Calculated properties

We ran r2SCAN meta-GGA on the CoIr$_4$(101) surface (#87) (terminated by Ir over Ir, Ir and Ir and, on the other side, terminated by Co over Ir) and found that its average surface energy of the two slab faces is 2.91 J m-2 and its average of the principal surface stresses (mean of both faces, tension positive) is 1.9 N/m.
We ran r2SCAN meta-GGA on the Ni$_{19}$Ge$_{12}$(001) surface (#5) (terminated by 3 Ni over Ni$_2$Ge$_3$, 3 Ni and NiGe$_3$ and, on the other side, terminated by Ni$_2$Ge$_3$ over 3 Ni, Ni$_2$Ge$_3$, 3 Ni and NiGe$_3$) and found that its average surface energy of the two slab faces is 1.77 J m-2 and its average of the principal surface stresses (mean of both faces, tension positive) is 1.2 N/m.
We ran r2SCAN meta-GGA on the YNiAl(11$\bar{2}$1) surface (#189) (terminated by 2 Ni over 2 Y and, on the other side, terminated by Al over Ni) and found that its average surface energy of the two slab faces is 1.40 J m-2 and its average of the principal surface stresses (mean of both faces, tension positive) is 1.1 N/m.
When the Ba$_2$Ag$_4$In$_3$Sn(001) surface (#115) (terminated by In over 2 Ag and, on the other side, terminated by Ba over Ag) is calculated with r2SCAN meta-GGA, the average surface energy of the two slab faces is 0.79 J m-2 and the average of the principal surface stresses (mean of both faces, tension positive) is 0.1 N/m.
When the ZrCo$_4$Zn(111) surface (#216) (terminated by half a layer of Zn over Co and, on the other side, terminated by half a layer of Zn over 3 Co) is calculated with r2SCAN meta-GGA, the average surface energy of the two slab faces is 2.18 J m-2 and the average of the principal surface stresses (mean of both faces, tension positive) is 1.5 N/m.
When the La$_3$Co$_2$Al$_3$(100) surface (#12) (terminated by LaAl over Al and, on the other side, terminated by Al over La) is calculated with r2SCAN meta-GGA, the average surface energy of the two slab faces is 0.79 J m-2 and the average of the principal surface stresses (mean of both faces, tension positive) is 1.1 N/m.
We ran r2SCAN meta-GGA on the (110) surface of TmNi4In (F-43m) (ending in TmNi2In over 2 Ni and, on the other side, ending in 2 Ni over TmNi2In) and found that its average surface energy of the two slab faces is 1.86 J m-2 and its average of the principal surface stresses (mean of both faces, tension positive) is 1.5 N/m.
We ran r2SCAN meta-GGA on the CaPd$_5$(10$\bar{1}$1) surface (#191) (terminated by CaPd$_2$ over Pd and, on the other side, terminated by Pd over Pd and Pd) and found that its average surface energy of the two slab faces is 1.48 J m-2 and its average of the principal surface stresses (mean of both faces, tension positive) is 1.3 N/m.
We ran r2SCAN meta-GGA on the MnPd$_5$(10$\bar{1}$1) surface (#189) (terminated by half a layer of Mn over Pd) and found that its average surface energy of the two slab faces is 1.81 J m-2 and its average of the principal surface stresses (mean of both faces, tension positive) is 1.5 N/m.
When the K$_2$CuP$_4$O$_{12}$(10$\bar{1}$) surface (#9) (terminated by O over O (out of PO$_2$), K, PO (out of KPO$_2$), PO (out of PO$_2$) and O and, on the other side, terminated by O (out of PO$_2$) over KO (out of KPO$_2$), PO, PO (out of PO$_2$) and O) is calculated with r2SCAN meta-GGA, the average surface energy of the two slab faces is 0.43 J m-2 and the average of the principal surface stresses (mean of both faces, tension positive) is 0.0 N/m.
We ran r2SCAN meta-GGA on the CaLa$_5$Y$_6$(110) surface (#12) (terminated by Ca over Y and, on the other side, terminated by Y over La, Y and La) and found that its average surface energy of the two slab faces is 0.93 J m-2 and its average of the principal surface stresses (mean of both faces, tension positive) is 0.8 N/m.
When the Hf$_3$Ni$_4$Sb$_4$(001) surface (#121) (terminated by half a layer of Ni over Sb and, on the other side, terminated by half a layer of Ni over HfSb$_2$) is calculated with r2SCAN meta-GGA, the average surface energy of the two slab faces is 1.72 J m-2 and the average of the principal surface stresses (mean of both faces, tension positive) is 0.8 N/m.
We ran r2SCAN meta-GGA on the AgGaGeO$_4$(110) surface (#82) (terminated by O over AgGa and, on the other side, terminated by O over Ge) and found that its average surface energy of the two slab faces is 1.37 J m-2, its occupied surface-state energy referenced to the valence band top is 0.50 eV and its average of the principal surface stresses (mean of both faces, tension positive) is 0.1 N/m.
We ran r2SCAN meta-GGA on the Mg$_4$Rh$_7$P$_6$(100) surface (#229) (terminated by Mg$_4$Rh$_2$ over P and, on the other side, terminated by P over Rh$_5$P$_4$) and found that its average surface energy of the two slab faces is 1.57 J m-2 and its average of the principal surface stresses (mean of both faces, tension positive) is 2.2 N/m.
We ran r2SCAN meta-GGA on the LaY$_3$O$_6$(110) surface (#206) (terminated by YO over O and Y$_2$O$_2$ and, on the other side, terminated by O over YO, O and 2 La) and found that its average surface energy of the two slab faces is 1.19 J m-2, its occupied surface-state energy referenced to the valence band top is 0.24 eV, its empty surface state depth below E$_C$ is 0.92 eV and its average of the principal surface stresses (mean of both faces, tension positive) is 0.4 N/m.
We ran r2SCAN meta-GGA on the CaZnGe(10$\bar{1}$0) surface (#187) (terminated by 3 Ca over ZnGe$_2$ and, on the other side, terminated by Zn$_2$Ge over ZnGe$_2$) and found that its average surface energy of the two slab faces is 1.21 J m-2 and its average of the principal surface stresses (mean of both faces, tension positive) is 1.4 N/m.